When an O atom (neighbours Ga at 1.82 Å (which has 4 O), Zn at 2.01 Å (4 O), Zn at 2.01 Å (4 O), Zn at 2.09 Å (4 O)) in low-density non-crystalline InGaZnO₄ (mass density 5.24 g/cm³) (pristine, quenched model 4, 1 eV broadening, energies calibrated against the measured ZnO peak) is calculated with r2SCAN with a full core hole (remark: such values missed their lab check; a learned potential made the glass), the O K-edge onset energy (σ = 0.25 Mb) is 532.46 eV, the O K-edge absorption centroid position in the 528–548 eV window is 538.53 eV and the O K-edge XAS peak position (only peak) is 535.7 eV.